Co8Au in I4/mmm, (001) surface, 7.1 Å film by hybrid DFT (HSE06) (remark: doubtful: the cells may be in different spin or electronic states, so their differences needn't come from the stated change) → magnetic moment per atom 1.69 μB per atom
Ge$_{5}$Si$_{5}$C$_{2}$ in P1, $\mathrm{Ga_{Si}}$ (site 5 of 5), 1 in 10 by DFT (r2SCAN) → lattice constant a 3.615 Å, unit cell dimension b 6.484 Å, unit-cell parameter c 9.733 Å, mean distance between the dopant and its 3 nearest neighbours 2.185 Å, relative change in volume per atom 0.324 %
Sn$_{2}$Zn in Fm$\bar{3}$m, $\mathrm{Li_{Zn}}$, 1 in 8 by hybrid DFT (HSE06) (remark: doubtful) → substitutional energy -0.69 eV
BiZnFr, (11-20) film, about 9 Å thick by DFT-PBEsol → electron affinity χ 2.76 eV
Mo$_{2}$W$_{3}$Ta$_{2}$ in C2/m, $\mathrm{V_{W}}^{×}$ (8-fold site), 28-atom cell, from the pure elements by r²SCAN+D3(BJ)-ATM+SOC (remark: doubtful: it includes the strain energy of another functional's geometry) → defect formation energy 4.26 eV
AlGa$_{2}$As$_{3}$ in C2 by DFT-PBEsol → compression modulus 70 GPa
Sc7InN8 in Pmmm, neutral N vacancy (site 5 of 5), 32-atom cell by r²SCAN+D3(BJ)-ATM → calculated maximum bandgap in the neighbourhood of the Fermi energy 0.230 eV, calculated E$_{LUMO}$ − E$_{HOMO}$ 0.000 eV
Al$_{4}$CaSrO$_{8}$ in Imm2, $\mathrm{N_{O}}$ (site 1 of 3), 1 in 24 by DFT (r2SCAN) → lattice constant a 7.986 Å, unit cell dimension b 8.970 Å, unit-cell parameter c 4.989 Å, mean distance between the dopant and its 2 nearest neighbours 1.857 Å, relative change in volume per atom 0.496 %